Calculated properties

## Ge5Si (I-4m2)
PBE0@PBE results
computed min. direct gap: 1.243 eV

## ZrGeO$_4$ (C2/m, No. 12)
HSE06@PBE results
computed min. direct gap: 5.702 eV

## rock-salt PbSe (Fm-3m), (110) surface, 8.6 Å film
HSE results
computed min. direct gap: 1.674 eV
expt.: bulk PbSe (rocksalt, Fm-3m): smallest direct gap 0.29 eV (300 K, direct)

## GeBi2Te4 (R-3m)
HSE results
computed min. direct gap: 0.875 eV
expt.: band gap 0.18 eV